Computed values

4H-silicon carbide (P63mc), complex formed by substitutional B on the Si site and substitutional B on the Si site (B_Si–B_Si), 4H polytype, charge -1, spin 1/2, on the hexagonal site of Si and the hexagonal site of Si, about C1 symmetry, nucleus: Si with 4 C at 1.87 to 1.90 Å, 1.87 Å from the atom with the most spin, mean of 2 alike / DD-PBE0 on HSE06 geometries (remark: the isotropic part lacks core polarization) / isotropic ²⁹Si hyperfine coupling a: 25.1 MHz / axial ²⁹Si hyperfine coupling b (A∥ = a + 2b): 0.80 MHz
diamond cubic Si (Fd-3m), Re on Si's site, charge 0, spin 1/2, about D2d symmetry, nucleus: Si with 3 Si at 2.36 to 2.37 Å and 1 Re at 2.37 Å, 2.37 Å from the atom with the most spin, mean of 4 alike / r2SCAN on HSE06 geometries (remark: a mean over unlike nuclei or directions; the isotropic part lacks core polarization) / isotropic ²⁹Si hyperfine coupling a: 30.6 MHz / axial ²⁹Si hyperfine coupling b (A∥ = a + 2b): 0.62 MHz
beta-Si3N4 (P63/m), vacancy of Si, charge 0, spin 1, about Cs symmetry, nucleus: Si with 4 N at 1.71 to 1.74 Å, 1.71 Å from the atom with the most spin, mean of 2 alike / HSE06 (remark: the isotropic part lacks core polarization) / isotropic ²⁹Si hyperfine coupling a: 14.8 MHz / axial ²⁹Si hyperfine coupling b (A∥ = a + 2b): -0.34 MHz
zinc-blende SiGe (F-43m), interstitial C, an ordered alloy, charge +1, spin 1/2, about C2v symmetry, nucleus: Si with 4 Ge at 2.38 to 2.40 Å, 5.39 Å from the atom with the most spin, mean of 4 alike / r2SCAN on HSE06 geometries (remark: sensitive to the k-mesh; rough, as it's sensitive to the k-mesh; the isotropic part lacks core polarization) / isotropic ²⁹Si hyperfine coupling a: -9.69 MHz / axial ²⁹Si hyperfine coupling b (A∥ = a + 2b): -1.69 MHz
quartz (silicon dioxide) (P3221), complex formed by substitutional As on the Si site and substitutional N on the O site (As_Si–N_O), charge +1, spin 1/2, about C1 symmetry, nucleus: Si with 3 O at 1.59 to 1.60 Å and 1 N at 1.76 Å, 1.76 Å from the atom with the most spin / r2SCAN on HSE06 geometries (remark: the isotropic part lacks core polarization) / isotropic ²⁹Si hyperfine coupling a: 33.0 MHz / axial ²⁹Si hyperfine coupling b (A∥ = a + 2b): -0.17 MHz
zircon-type ZrSiO4, vacant O site (Va_O), charge -1, spin 1/2, about Cs symmetry, nucleus: Si with 3 O at 1.68 to 1.69 Å, 3.25 Å from the atom with the most spin / PBEsol on HSE06 geometries (remark: the isotropic part lacks core polarization) / isotropic ²⁹Si hyperfine coupling a: 39.8 MHz / axial ²⁹Si hyperfine coupling b (A∥ = a + 2b): -3.71 MHz
monoclinic HfO2 (P21/c), Si on Hf's site, charge -1, spin 1/2, about C1 symmetry, nucleus: Si with 3 O at 1.67 to 1.70 Å, part of the defect and with the most spin / PBEsol on HSE06 geometries (remark: the isotropic part lacks core polarization) / isotropic ²⁹Si hyperfine coupling a: -1623 MHz / axial ²⁹Si hyperfine coupling b (A∥ = a + 2b): -53.7 MHz